Calculated properties

According to DD-RSH-CAM, Te on Zn's site in wurtzite ZnTe (space group P63mc) has a (-1/-2) charge transition level above the VBM of 1.76 eV and a (-1/-2) charge transition level below the CBM of 1.07 eV.
At the DD-RSH-CAM level, Br on a lattice site (BrC) in cubic diamond (C) shows a (0/-1) charge transition level above the VBM of 4.38 eV and a (0/-1) charge transition level below the CBM of 1.19 eV.
According to HSE06, an O self-interstitial (O(i)) in UPbO4 (space group Pbcm) (remark: further charges may be stable) has a (0/-2) charge transition level above the VBM of 1.88 eV and a (0/-2) charge transition level below the CBM of 1.26 eV.
According to PBE0, N on O's site next to Ti on Hf's site in HfSiO4 (space group I41/amd) (remark: N_O–Ti_Hf(+4) may not be converged; the host may rearrange around N_O–Ti_Hf(+4)) has a (+4/+3) charge transition level above the VBM of 1.25 eV.